r2SCAN meta-GGA predicts that Na2Rh3O6 [C2/m] has a mean Bader basin volume (Na) of 8.0 Å³, a mean Bader basin volume (Rh) of 12.0 Å³ and a mean Bader basin volume (O) of 12.7 Å³.

r2SCAN meta-GGA gives cubic VFeNiAl [F-43m] a colour CIELAB (L*) of 81, a colour CIELAB (a*) of 0.00, a colour CIELAB (b*) of -4 and a colour CIELAB (C*) of 4.

r2SCAN meta-GGA predicts that hexagonal Mo2FeNi3 [P63/mmc] has a mean Bader basin volume (Mo) of 14.7 Å³, a mean Bader basin volume (Fe) of 10.7 Å³ and a mean Bader basin volume (Ni) of 11.3 Å³.

r2SCAN meta-GGA gives cubic Cu6AmO8Cl [Fm-3m] a sizes of spin moments (with spin-orbit coupling, Am) of 4.45 μB and a net spin moment (with spin-orbit coupling) of 5.83 μB per formula unit.